{"formula": "Hf5VC6", "sg": "C2/m", "xc": "r²SCAN", "atomic volume [Å^3/atom]": 11.9}
{"formula": "TiSnPb2O6", "sg": "#225", "xc": "PBEsol", "atomic volume [Å^3/atom]": 12.8}